We ran PBEsol on Mn2TaAl (space group Fm-3m, cubic) and found that its maximum magnetic moment on an individual atom is 1.11 μ_B, its saturation magnetisation μ_0M_s is 0.45 T, its abs(P(EF)) is 96 % and its energy gain of the FM state over the most stable alternative spin configuration is 53 meV per magnetic atom.